Formula; Space group; System; Theory; avg. 1NN radial relaxation around the defect (+ outward, − inward) [angstrom]; Maximum change in position of a host atom [angstrom]
Cd2OS; Cm; neutral S vacancy (site 1 of 2), 32-atom cell; hybrid DFT (HSE06); -0.265; 0.600
Rb2PdSSe; Imm2; neutral Pd-site vacancy, calculated in a cell of 35 atoms; DFT (r2SCAN); 0.020; 0.232
intermetallic MgAu3Cu; C2/c; neutral Au-on-Mg antisite defect, calculated in a cell of 30 atoms; DFT (r2SCAN); 0.031; 0.105
Mg2Zn2STe3; Pm; neutral Zn-site vacancy (site 2 of 2), calculated in a cell of 32 atoms; DFT (r2SCAN); -0.055; 0.351
intermetallic MnPd5Bi; P4/mmm; neutral Mn-site vacancy, calculated in a cell of 28 atoms; DFT (PBEsol); -0.022; 0.037
Cu8O7 (copper oxide); I-4m2; neutral O-site vacancy (site 5 of 5), calculated in a cell of 30 atoms; DFT (r2SCAN); 0.003; 1.543
TiMo3C2N2; P3m1; neutral N vacancy (next to 6 Mo), 32-atom cell; DFT (r2SCAN); 0.039; 0.070
BaCaN4 (barium calcium nitride); C2; neutral Ca-site vacancy, calculated in a cell of 24 atoms; DFT (r2SCAN); 0.074; 0.160
Rb2AgCrCl6 (rubidium silver chromium chloride); Fm-3m; neutral Ag-on-Cr antisite defect, calculated in a cell of 40 atoms; DFT (r2SCAN); 0.192; 0.192
MgMn2P2O8F2; P1; neutral F-site vacancy (next to 2 Mn), calculated in a cell of 30 atoms; hybrid DFT (HSE06); 0.141; 0.242
La2PdSi3; P6/mmm; neutral Pd-on-La antisite (next to 12 Si), 24-atom cell; DFT (r2SCAN); -0.003; 0.174
In4HgTe3 (indium mercury telluride); P2/c; neutral In-site vacancy (next to 1 Hg and 5 Te), calculated in a cell of 32 atoms; DFT (r2SCAN); 0.029; 0.210
ScZn2Ge; P4/mmm; neutral Sc vacancy, 32-atom cell; DFT (r2SCAN); -0.133; 0.180
NbPd2Al; P4/mmm; neutral Nb-on-Pd antisite, 32-atom cell; DFT (r2SCAN); 0.027; 0.055
intermetallic V2FeGa; Ama2; neutral vanadium-on-Fe antisite defect, calculated in a cell of 32 atoms; DFT (r2SCAN); 0.011; 0.051
Ba2GeTe5; Cm; neutral Ge-site vacancy, calculated in a cell of 32 atoms; DFT (PBEsol); -0.544; 2.435